DFT results

1. a-SiO₂ with OH:Si = 1:6 (Si₃₆O₇₅H₆ cell), reaction Si-OH + NH3 → Si-NH2 + H2O of one molecule with one Si-OH bond, at one 1.61 Å bond picked for a low transition state, with the attacked Si bonded to 4 O, and the leaving O to 1 H and 1 Si at an angle of 131° to the bond, in the product: r2SCAN+rVV10 (remark: the glass is a bond-switching model) distance from the attacked Si to the molecule's N 1.69 Å